| Formula | Case | Method | Remark | Initial-state O 1s binding-energy shift caused by the defect (one atom 0.7 Å from the defect's centre) [eV] | Initial-state Hf 4f binding-energy shift caused by the defect (one atom 2.2 Å from the defect's centre) [eV] | Initial-state Hf 4f binding-energy shift caused by the defect (one atom 2.3 Å from the defect's centre) [eV] | Initial-state O 1s binding-energy shift caused by the defect (one atom 2.3 Å from the defect's centre) [eV] | Initial-state Hf 4f binding-energy shift caused by the defect (one atom 2.6 Å from the defect's centre) [eV] | Initial-state Si 2p binding-energy shift caused by the defect (one atom 2.7 Å from the defect's centre) [eV] |
|---|---|---|---|---|---|---|---|---|---|
| HfO₂/SiO₂ bilayer on (001) silicon | O vacancy (charge +2; 0.1 Å into the amorphous HfO2 from the SiO2/HfO2 interface nearest the channel's upper face; nearest its centre are O at 0.7 Å, Hf at 2.2 Å and Hf at 2.3 Å) in a stack | PBEsol on HSE06 geometries | atoms' shifts narrowly missed their lab check; one small model of the interface; includes a wider rearrangement of the stack; atoms move off their sites | 0.18 | 0.29 | 0.21 | 0.67 | 0.14 | 1.05 |